When C8H5FO4 [#11] is calculated with r²SCAN+rVV10, the average Bader charge of C is 0.49 e, the average Bader charge of H is 0.34 e, the average Bader charge of O is -1.24 e and the average Bader charge of F is -0.69 e.